First-principles data

compound & case & method & remark & a_iso for ⁶⁹Ga [MHz] & smallest-magnitude principal value of the ⁶⁹Ga hyperfine tensor [MHz] & ⁶⁹Ga HFC tensor principal value of intermediate magnitude [MHz] & principal ⁶⁹Ga hyperfine coupling constant of largest magnitude [MHz] \\
\hline
low-density a-InGaZnO₄ model with ρ = 4.75 g·cm⁻³ & Ga atom (neighbours O at 1.85, 1.86, 1.86 and 1.86 Å; nearest metal In at 2.97 Å; 3.5 Å from the defect) at an O vacancy holding one H (charge 0; as H on metal; the missing O was bonded to 1 In, 1 Ga and 1 Zn; nearest metals In at 2.1 Å, Zn at 2.1 Å, Ga at 3.0 Å, Ga at 3.5 Å and Zn at 3.7 Å) & LAK on r²SCAN geometries & not checked against measurements; a learned potential made the glass; the isotropic part lacks core polarization; this form is never the stable one in HSE06 & 51.9 & 50.4 & 51.6 & 53.5 \\
a-GaZnO (Ga:Zn = 5:1) & Ga atom (neighbours O at 1.83, 1.87, 1.90 and 1.99 Å; nearest metal Ga at 2.92 Å; 2.13 Å from the defect) at an O vacancy (charge +1; the missing O was bonded to 3 Ga; nearest metals Ga at 1.9 Å, Ga at 2.1 Å, Ga at 2.9 Å, Ga at 3.0 Å and Zn at 3.5 Å) & r2SCAN & not checked against measurements; a learned potential made the glass; this method's Ga and In couplings were 30 to 70% too small in two measured radicals; the isotropic part lacks core polarization; this form is never the stable one in HSE06 & 289 & 270 & 272 & 325 \\
amorphous Ga₂O₃ (a-Ga₂O₃) & Ga atom (neighbours O at 1.86, 1.89 and 1.92 Å; nearest metal Ga at 2.82 Å; 3.09 Å from the defect) with the most spin in its sphere at an O vacancy holding one H (charge 0; as H on metal; the missing O was bonded to 3 Ga; nearest metals Ga at 1.8 Å, Ga at 2.3 Å, Ga at 2.8 Å, Ga at 3.1 Å and Ga at 3.6 Å) & HSE06 on r²SCAN geometries & not checked against measurements; a learned potential made the glass; this method's Ga and In couplings were 30 to 70% too small in two measured radicals; the isotropic part lacks core polarization; this form is never the stable one in HSE06 & 3853 & 3779 & 3781 & 4001 \\
amorphous InGaZnO_x (In/Ga/Zn molar ratio 1/3/6) & Ga atom (neighbours O at 1.81, 1.83, 1.86 and 1.94 Å; nearest metal Zn at 3.17 Å; 5.26 Å from the defect) at an O vacancy holding one H (charge 0; as H on metal; the missing O was bonded to 1 Ga and 3 Zn; nearest metals Zn at 1.8 Å, Zn at 2.0 Å, Ga at 2.2 Å, Zn at 2.5 Å and Zn at 3.2 Å) & LAK on r²SCAN geometries & not checked against measurements; a learned potential made the glass; the isotropic part lacks core polarization; this form is never the stable one in HSE06 & 143 & 135 & 135 & 159 \\
a-InGaO (In:Ga = 1:2) & Ga atom (neighbours O at 1.85, 1.86, 1.87 and 2.06 Å; H at 1.89 Å; nearest metal Ga at 2.81 Å; 1.45 Å from the defect) at an O vacancy holding one H (charge 0; as H on metal; the missing O was bonded to 1 In and 3 Ga; nearest metals Ga at 1.4 Å, Ga at 2.2 Å, In at 2.3 Å, Ga at 2.7 Å and Ga at 3.3 Å) & LAK on r²SCAN geometries & not checked against measurements; a learned potential made the glass; it may ionize in a larger cell; the isotropic part lacks core polarization; this form is never the stable one in HSE06 & 204 & 186 & 187 & 241 \\
amorphous In-Ga-Zn oxide (In:Ga:Zn = 3:1:2) & Ga atom (neighbours O at 1.85, 1.86, 1.87 and 1.87 Å; nearest metal In at 3.03 Å; 4.89 Å from the defect) at an O vacancy holding one H (charge 0; as H on metal; the missing O was bonded to 2 In and 1 Ga; nearest metals Ga at 1.8 Å, In at 2.4 Å, In at 2.5 Å, Ga at 3.1 Å and Zn at 3.2 Å) & HSE06 on r²SCAN geometries & not checked against measurements; a learned potential made the glass; it may ionize in a larger cell; this method's Ga and In couplings were 30 to 70% too small in two measured radicals; the isotropic part lacks core polarization; this form is never the stable one in HSE06 & 99.0 & 95.0 & 96.0 & 106 \\
amorphous InGaZnO_x (In/Ga/Zn molar ratio 1/2/1) & Ga atom (neighbours O at 1.78, 1.79 and 1.89 Å; nearest metal Zn at 2.73 Å; 1.83 Å from the defect) at an O vacancy with one H 3.8 Å away (charge 0; as H on metal; the missing O was bonded to 1 In and 2 Ga; the metals nearest to the vacant site are In at 1.5 Å, Ga at 1.8 Å, Zn at 2.3 Å, Ga at 2.8 Å and Zn at 3.7 Å) & LAK on r²SCAN geometries & not checked against measurements; a learned potential made the glass; the isotropic part lacks core polarization; this form is never the stable one in HSE06 & 444 & 390 & 395 & 546 \\
amorphous Ga-Zn oxide (Ga:Zn = 1:1) & Ga atom (neighbours O at 1.80, 1.81, 1.87 and 1.94 Å; nearest metal Zn at 3.11 Å; 3.86 Å from the defect) at an O vacancy holding one H (charge 0; as H on metal; the missing O was bonded to 2 Ga and 2 Zn; nearest metals Ga at 1.7 Å, Ga at 1.9 Å, Zn at 2.2 Å, Zn at 2.4 Å and Zn at 3.5 Å) & LAK on r²SCAN geometries & not checked against measurements; a learned potential made the glass; the isotropic part lacks core polarization; this form is never the stable one in HSE06 & 60.6 & 57.5 & 57.8 & 66.4 \\
amorphous InGaZnO_x (In/Ga/Zn molar ratio 1/1/2) & Ga atom (neighbours O at 1.85, 1.86, 1.87 and 1.92 Å; nearest metal Zn at 2.81 Å; 4.06 Å from the defect) at an O vacancy with one H 4.3 Å away (charge 0; as H on metal; the missing O was bonded to 2 In and 2 Zn; the metals nearest to the vacant site are Zn at 1.9 Å, In at 2.1 Å, Zn at 2.2 Å, Zn at 2.6 Å and Zn at 3.2 Å) & LAK on r²SCAN geometries & not checked against measurements; a learned potential made the glass; it may ionize in a larger cell; the isotropic part lacks core polarization; this form is never the stable one in HSE06 & 117 & 113 & 113 & 124 \\
amorphous Ga-Zn oxide (Ga:Zn = 2:1) & Ga atom (neighbours O at 1.83, 1.90, 2.00 and 2.00 Å; nearest metal Ga at 2.83 Å; 2.13 Å from the defect) at an O vacancy (charge +1; the missing O was bonded to 3 Ga; nearest metals Ga at 1.6 Å, Ga at 2.1 Å, Ga at 2.2 Å, Ga at 3.1 Å and Zn at 3.3 Å) & r2SCAN & not checked against measurements; a learned potential made the glass; this method's Ga and In couplings were 30 to 70% too small in two measured radicals; the isotropic part lacks core polarization; this form is never the stable one in HSE06 & 253 & 225 & 225 & 310 \\